Hf2NbTe6, neutral Te vacancy (next to 3 Hf) in a sheet, 27-atom cell / r²SCAN / density of states within about 0.4 eV of the Fermi level 0.363 states/eV per atom
BaCuSO (space group Pmmm) / SevenNet-0 (machine-learned potential) / elastic Debye temperature 244.6 K
ordered TiMnCoSn0.5Ge0.5 (space group P-4m2) / MACE-MPA-0 (machine-learned potential) / energy of mixing from TiMnCoGe and TiMnCoSn in the F-43m structure 21.36 meV/atom
Ni2In5Au3Ag2 (space group Imm2) / optPBE-vdW / density of states within about 0.4 eV of the Fermi level 0.400 states/eV per atom
KNa2VO4 (100) (space group I-42m), 8.6 Å thick film / r²SCAN / electron affinity 2.59 eV
Sn3S5Se (space group P31m), freestanding sheet, 1L / r²SCAN+D3(BJ)-ATM+SOC / calculated band gap 1.83 eV
ordered In0.2Al0.8As0.6Sb0.4 (010) (space group Cm), 6.3 Å thick film / HSE / mean distance to the nearest neighbour 2.506 Å / distance between the film's outermost nuclei 4.912 Å / shortest distance between two atoms 2.419 Å
La4AgZn3 (space group P4/mmm), substitutional Mg impurity at the Ag site, substitution level 1/4 / WC / density of states within about 0.4 eV of the Fermi level 0.954 states/eV per atom
Mn2FePtNi8 (space group Cm) / GGA-PBEsol / volume 11.2 Å³ per atom
LiNbO3-type MgTiO3, substitutional P impurity at the Mg site, substitution level 1/8 / MS0 / net spin moment of the cell 0.999 μB / largest spin moment on one atom 0.238 μB
Mn4Co3Ni (space group I4/mmm) / PET-OMat-S (machine-learned potential) / shear modulus (Hill average) 85.35 GPa / Young's modulus (Hill average) 219.1 GPa / elastic constant C11 295.7 GPa / elastic constant C12 78.80 GPa / elastic constant C13 129.0 GPa / elastic constant C33 251.6 GPa
PdPt3Ni6 (space group Pm) / r²SCAN / formation energy -0.07 eV per atom
Cd5Zn2STe6 (space group P1), neutral missing Cd atom (site 4 of 5), 28 atoms per supercell, pure elements as reference / HSE (remark: doubtful: it includes the strain energy of another functional's geometry) / formation energy 3.34 eV
ZnTe (space group F-43m), Sn substituting for Te, 1 in 16 / r²SCAN / lattice constant a 6.110 Å / mean distance from the doped site to its 4 nearest neighbours 2.595 Å / change in volume per atom -0.137 %
In2GaP3 (space group Pmn21), Si substituting for Ga, 1 in 4 / GGA-PBEsol (remark: doubtful) / substitution energy 1.03 eV
La3In5 (space group Cmcm), substitutional Sn impurity at the In site (site 3 of 3), substitution level 1/20 / r²SCAN+SOC (remark: doubtful: it includes the strain energy of another functional's geometry) / substitution energy -0.47 eV
CsAuCdTe2 (space group C2/m), substitutional I impurity at the Te site, substitution level 1/12 / HSE (remark: doubtful: the cells may differ in a second way, such as a distortion that only some of them made, so their differences needn't come from the stated change) / calculated widest gap near the Fermi level 1.988 eV
CoSb2F12 (space group P-1), freestanding sheet, 1L / HSE / net magnetic moment 0.20 μB per atom
Mg6In2N (111) (space group Fm-3m), 10.2 Å thick film / HSE / density of states within about 0.2 eV of the Fermi level 0.376 states/eV per atom
RuCo4Si5 (101) (space group P4/mmm), 11.1 Å thick film / r²SCAN (remark: doubtful) / surface energy 1.63 J/m²
SrNiCuZn (space group R3m), Li substituting for Zn, 1 in 8 / r²SCAN / substitution energy 0.92 eV
Fe3Co2Ni3 (110) (space group P4mm), 6.9 Å thick film / GAM / density of states within about 0.2 eV of the Fermi level 1.131 states/eV per atom / spin polarisation near the Fermi level -69.76 % / largest spin moment on one atom 3.105 μB
Cs2NaScH6, (110) film, about 9 Å thick, with F for the outermost H / HSE / calculated smallest direct gap 4.186 eV
ordered K0.5Rb0.5SeO4F (space group P1) / SevenNet-l3i5 (machine-learned potential) / volume 17.8 Å³ per atom